DFT results

N_O in low-density a-InGaZnO4 (5.24 g/cm³), at an O site originally bonded to Zn at 1.99 Å, Zn at 2.00 Å, In at 2.05 Å, In at 2.16 Å by HISS (remark: a learned potential made the glass; not checked against measurements, and a related check on crystals missed; one site in one model) → energy change on filling the oxygen vacancy from ½N2 (charge 0 before and -1 after, Fermi level at the conduction band edge, negative if favourable) -0.03 eV, energy change on filling the oxygen vacancy from ½N2 (charge +2 before and -1 after, Fermi level at the conduction band edge, negative if favourable) -1.37 eV
F_O in amorphous In-Ga-Zn-O (In:Ga:Zn = 1:4:1), at an O site originally bonded to Ga at 1.83 Å, Ga at 1.92 Å, Ga at 2.15 Å by r2SCAN (remark: a learned potential made the glass; not checked against measurements; one site in one model) → energy change on filling the oxygen vacancy from ½F2 (charge 0 before and +1 after, Fermi level at the conduction band edge, negative if favourable) -4.51 eV, energy change on filling the oxygen vacancy from ½F2 (charge +2 before and +1 after, Fermi level at the conduction band edge, negative if favourable) -4.42 eV
F on O's site in amorphous In-Ga oxide (In:Ga = 2:1), at an O site originally bonded to In at 2.08 Å, In at 2.14 Å, In at 2.15 Å, In at 2.40 Å by r2SCAN (remark: a learned potential made the glass; not checked against measurements; one site in one model) → energy change on filling the oxygen vacancy from ½F2 (charge 0 before and +1 after, Fermi level at the conduction band edge, negative if favourable) -5.24 eV, energy change on filling the oxygen vacancy from ½F2 (charge +2 before and +1 after, Fermi level at the conduction band edge, negative if favourable) -4.54 eV
N on O's site in amorphous In-Ga-Zn oxide (In:Ga:Zn = 5:1:6), at an O site originally bonded to Zn at 2.02 Å, In at 2.14 Å, Zn at 2.24 Å, In at 2.36 Å by HSE06 (remark: a learned potential made the glass; not checked against measurements, and a related check on crystals missed; one site in one model) → energy change on filling the oxygen vacancy from ½N2 (charge 0 before and -1 after, Fermi level at the conduction band edge, negative if favourable) 1.34 eV, energy change on filling the oxygen vacancy from ½N2 (charge +2 before and -1 after, Fermi level at the conduction band edge, negative if favourable) 1.53 eV
N on O's site in amorphous In-Zn oxide (In:Zn = 2:1), at an O site originally bonded to Zn at 1.87 Å, In at 2.04 Å, Zn at 2.05 Å by HSE06 (remark: a learned potential made the glass; not checked against measurements, and a related check on crystals missed; one site in one model) → energy change on filling the oxygen vacancy from ½N2 (charge 0 before and -1 after, Fermi level at the conduction band edge, negative if favourable) 1.89 eV, energy change on filling the oxygen vacancy from ½N2 (charge +2 before and -1 after, Fermi level at the conduction band edge, negative if favourable) 1.03 eV
N_O in amorphous In-Zn oxide (In:Zn = 1:3), at an O site originally bonded to Zn at 1.95 Å, Zn at 1.98 Å, Zn at 2.01 Å, In at 2.22 Å by HSE06 (relaxed in HSE06) (remark: a learned potential made the glass; not checked against measurements, and a related check on crystals missed; one site in one model) → energy change on filling the oxygen vacancy from ½N2 (charge 0 before and -1 after, Fermi level at the conduction band edge, negative if favourable) -0.38 eV
F_O in amorphous In-Ga-Zn-O (In:Ga:Zn = 10:1:1), at an O site originally bonded to In at 2.07 Å, In at 2.10 Å, In at 2.16 Å by HISS (remark: a learned potential made the glass; not checked against measurements; one site in one model) → energy change on filling the oxygen vacancy from ½F2 (charge 0 before and +1 after, Fermi level at the conduction band edge, negative if favourable) -4.98 eV, energy change on filling the oxygen vacancy from ½F2 (charge +2 before and +1 after, Fermi level at the conduction band edge, negative if favourable) -4.91 eV
F_O in amorphous In-Ga-Zn-O (In:Ga:Zn = 1:3:6), at an O site originally bonded to Ga at 1.83 Å, Zn at 2.04 Å, In at 2.13 Å by HSE06 (remark: a learned potential made the glass; not checked against measurements; one site in one model) → energy change on filling the oxygen vacancy from ½F2 (charge 0 before and +1 after, Fermi level at the conduction band edge, negative if favourable) -4.39 eV, energy change on filling the oxygen vacancy from ½F2 (charge +2 before and +1 after, Fermi level at the conduction band edge, negative if favourable) -4.36 eV
N on O's site in amorphous In2O3, at an O site originally bonded to In at 2.12 Å, In at 2.12 Å, In at 2.18 Å, In at 2.25 Å by DD-PBE0 (remark: a learned potential made the glass; not checked against measurements, and a related check on crystals missed; one site in one model) → energy change on filling the oxygen vacancy from ½N2 (charge 0 before and -1 after, Fermi level at the conduction band edge, negative if favourable) 0.13 eV, energy change on filling the oxygen vacancy from ½N2 (charge +2 before and -1 after, Fermi level at the conduction band edge, negative if favourable) 0.28 eV